Computed values

wurtzite ZnO doped with 8.33% Cd on the cation sites, (0001) film under -1% biaxial strain, one quasirandom Zn₄₄Cd₄O₄₈ supercell, lowest of the unconstrained polarization-reversal paths found, 48 f.u. reversed by HSE06 on r2SCAN+rVV10 geometries (remark: not checked against measurements) => polarization reversal barrier 55.2 meV per formula unit
Pca2₁ HfO₂ with Y on 3.12% and V on 3.12% of the cation sites, stress-free, one SQS (Hf₃₀YVO₆₄), homogeneous switching, polar layers become spacers and spacers become polar by LDA (remark: not checked against measurements; another path to the same state is lower) => polarization reversal barrier 112.6 meV per formula unit